- La3IrIn2 (space group Cmmm): r2SCAN meta-GGA In 5s electron count per atom (filled states) 1.2, mean energy of the filled indium 5s states measured from the Fermi level -5.24 eV, In 5p electron count per atom (filled states) 2.0, mean energy of the filled indium 5p states measured from the Fermi level -1.59 eV
- PdTeSe$_{2}$ (space group No. 13): r2SCAN meta-GGA Pd 4d electron count per atom (filled states) 8.8, mean energy of the filled palladium 4d states measured from the Fermi level -3.78 eV, Te 5s electron count per atom (filled states) 1.9, mean energy of the filled tellurium 5s states measured from the Fermi level -11.07 eV, Te 5p electron count per atom (filled states) 3.9, mean energy of the filled tellurium 5p states measured from the Fermi level -2.69 eV
- AgCuS2 (space group Pmmm): r2SCAN meta-GGA Ag 4d electron count per atom (filled states) 9.7, mean energy of the filled silver 4d states measured from the Fermi level -4.41 eV, Cu 3d electron count per atom (filled states) 9.5, mean energy of the filled copper 3d states measured from the Fermi level -3.29 eV, S 3p electron count per atom (filled states) 4.7, mean energy of the filled sulfur 3p states measured from the Fermi level -3.78 eV
- Ag$_{5}$(AsO$_{4}$)Se (space group No. 129): r2SCAN meta-GGA Ag 4d electron count per atom (filled states) 9.8, occupied Ag 4d band center relative to the valence band maximum -3.16 eV, As 4s electron count per atom (filled states) 0.5, occupied As 4s band center relative to the valence band maximum -9.60 eV, As 4p electron count per atom (filled states) 1.2, occupied As 4p band center relative to the valence band maximum -6.14 eV
- Y$_{2}$Cu$_{2}$Si$_{3}$ (yttrium copper silicide) (space group No. 63): r2SCAN meta-GGA Y 4d electron count per atom (filled states) 2.3, mean energy of the filled yttrium 4d states measured from the Fermi level -3.03 eV, Cu 3d electron count per atom (filled states) 9.7, mean energy of the filled copper 3d states measured from the Fermi level -3.81 eV, Si 3p electron count per atom (filled states) 3.1, mean energy of the filled silicon 3p states measured from the Fermi level -3.66 eV
- Ti2Pd2Cu2GaAl (space group P-4m2): r2SCAN meta-GGA Ga 4s electron count per atom (filled states) 1.2, mean energy of the filled gallium 4s states measured from the Fermi level -7.24 eV, Ga 4p electron count per atom (filled states) 2.8, mean energy of the filled gallium 4p states measured from the Fermi level -3.32 eV, Al 3p electron count per atom (filled states) 2.7, mean energy of the filled aluminum 3p states measured from the Fermi level -3.29 eV
- BaPbSn$_{2}$Se$_{4}$ (barium lead tin selenide) (space group No. 10): r2SCAN+rVV10 Ba 5p electron count per atom (filled states) 6.0, occupied Ba 5p band center relative to the valence band maximum -13.00 eV, Pb 6s electron count per atom (filled states) 1.9, occupied Pb 6s band center relative to the valence band maximum -7.94 eV, Pb 6p electron count per atom (filled states) 1.7, Sn 5s electron count per atom (filled states) 1.9
- Cs$_{3}$NaTc$_{2}$O$_{8}$ (cesium sodium technetium oxide) (space group No. 12): r2SCAN meta-GGA Cs 5p electron count per atom (filled states) 5.9, occupied Cs 5p band center relative to the valence band maximum -9.04 eV, Tc 4d electron count per atom (filled states) 4.5, occupied Tc 4d band center relative to the valence band maximum -6.50 eV, O 2p electron count per atom (filled states) 4.9, occupied O 2p band center relative to the valence band maximum -4.70 eV
- tin(IV) sulfite (Sn(SO$_{3}$)$_{2}$) (space group No. 14): r2SCAN meta-GGA O 2p electron count per atom (filled states) 4.9, occupied O 2p band center relative to the valence band maximum -3.72 eV
- PtSnO$_{4}$ (platinum tin oxide) (space group No. 12): r2SCAN+rVV10 O 2p electron count per atom (filled states) 4.9, occupied O 2p band center relative to the valence band maximum -3.51 eV
- C$_{11}$H$_{14}$N$_{4}$O$_{2}$ (space group No. 1): r2SCAN+rVV10 N 2p electron count per atom (filled states) 3.4, occupied N 2p band center relative to the valence band maximum -4.31 eV
- C16H20AuN4NaO4S6 (space group P-1, No. 2): r2SCAN+rVV10 N 2p electron count per atom (filled states) 3.6, occupied N 2p band center relative to the valence band maximum -4.51 eV, H 1s electron count per atom (filled states) 0.6, occupied H 1s band center relative to the valence band maximum -5.76 eV, S 3p electron count per atom (filled states) 3.9, occupied S 3p band center relative to the valence band maximum -3.53 eV
- (NHXeSF$_{5}$)(AsF$_{6}$) (space group No. 2): r2SCAN+rVV10 H 1s electron count per atom (filled states) 0.3, occupied H 1s band center relative to the valence band maximum -5.87 eV, Xe 5p electron count per atom (filled states) 4.9, occupied Xe 5p band center relative to the valence band maximum -2.48 eV, S 3p electron count per atom (filled states) 1.2, occupied S 3p band center relative to the valence band maximum -8.42 eV
- YYbCl6 (space group C2): r2SCAN+rVV10 Yb 5d electron count per atom (filled states) 1.8, Yb 4f electron count per atom (filled states) 13.1, occupied Yb 4f band center relative to the valence band maximum -1.32 eV, Y 4d electron count per atom (filled states) 1.6, Cl 3p electron count per atom (filled states) 5.4, occupied Cl 3p band center relative to the valence band maximum -1.21 eV
- MgNi$_{2}$IrC (magnesium nickel iridium carbide) (space group No. 123): r2SCAN meta-GGA Ni 3d electron count per atom (filled states) 8.8, mean energy of the filled nickel 3d states measured from the Fermi level -2.18 eV, Ir 5d electron count per atom (filled states) 7.9, mean energy of the filled iridium 5d states measured from the Fermi level -3.62 eV, C 2p electron count per atom (filled states) 3.5, mean energy of the filled carbon 2p states measured from the Fermi level -6.29 eV
- UBN (space group Cmcm): r2SCAN meta-GGA N 2p electron count per atom (filled states) 3.7, mean energy of the filled nitrogen 2p states measured from the Fermi level -5.19 eV